First-principles data

[HSE06 on r²SCAN geometries] amorphous indium-gallium oxide (1:5 In:Ga), O atom (bonded to 1 In and 2 Ga; 3.46 Å from the defect) at interstitial H (charge -1; as H on metal; nearest metals Ga at 1.6 Å, Ga at 2.9 Å, In at 3.4 Å, In at 3.4 Å and Ga at 3.5 Å) (remark: such values missed their lab check; a learned potential made the glass; usually not the lowest form at this charge): ¹⁷O quadrupolar coupling constant C_Q = 5.50 MHz